First-principles data

rev-vdW-DF2 gives Ti2Pt2GeSi (R3m) a volume of 17.4 A^3/atom. LDA predicts that Ag2Al3 (I4/mmm) (on the lattice of Ru2Al3) has an electronic DOS in a window of about ±0.2 eV centered on the Fermi energy of 0.393 states/eV per atom. HSE06 predicts that Ag₂CuAl₃ (Cmmm) (lattice parameters set to Ru₂CuAl₃ values) has a lowest ω_opt(Γ) (< 0 if imaginary) of 44.99 cm^-1. rigid-ion Morse (force field) gives ScLiO₂ (P6₃/mmc) (remark: without LO-TO splitting) a top zone-centre optical mode of 1053 cm^-1. HSE12 gives K₂Sn₂PSb (P3m1) (lattice parameters set to Rb₂Sn₂PSb values) a computed smallest valence-to-conduction band gap at the same k-point of 0.701 eV. r²SCAN+rVV10 predicts that antiperovskite Mn₃SnN (Pm3̄m) has a volume of 13.6 A^3/atom. PET-OMAD-S (machine-learned potential) predicts that BaSr₂CaSe₄ (Cmmm) (biaxially strained by -0.75% in the (010) plane) has a volume of 29.5 A^3/atom. DSH gives CdZn₅SSe₅ (Cm) a computed band-gap energy of 2.75 eV. r2SCAN gives SrEuCu₂As₂ (P3̄m1) (lattice parameters set to SrCaCu₂As₂ values) an electronic DOS in a window of about ±0.2 eV centered on the Fermi energy of 0.526 states/eV per atom, a spin polarisation of the electronic states near the Fermi level of 98.14 % and a highest spin magnetic moment among all atomic sites of 6.863 μB. PBEsol predicts that Y₂GaAg (Fm3̄m) has a volume of 22.7 A^3/atom. PET-MAD-S 1.6 (machine-learned potential) gives In6AlAs7 (I-4m2) a Voigt–Reuss–Hill shear modulus of 26.18 GPa, an E_Hill of 68.19 GPa, an elastic stiffness constant C11 of 98.21 GPa, an elastic stiffness constant C12 of 27.03 GPa, an elastic stiffness constant C13 of 46.58 GPa and an elastic stiffness constant C33 of 80.24 GPa. r2SCAN predicts that HgSiF₆ (R3̄) has a Debye temperature from elastic constants of 235.7 K.